Simulation summary

Task: estimate the PBEsol ΔSCF on r2SCAN+rVV10 geometries result for a Cl atom (in Cl3HMoO; bonded to Mo, and to Hf of the surface; one of 2 alike) of the adsorbed product of the step O-MoCl4* + H2O → O-MoCl3(OH)* + HCl (earlier: MoCl5 binds at O-H and loses Cl as HCl) on OH-terminated m-HfO₂(-111) (terminal OH: 2.3 nm⁻², bridging OH: 2.3 nm⁻²) (at a coverage of 0.76/nm²) (remark: its lab check passed, but had no case like this; the product may have lower forms).
Answer: core-level Cl 2p3/2 binding energy (from the vacuum level of the adsorbate-free surface, calibrated to one measured line) 204.04 eV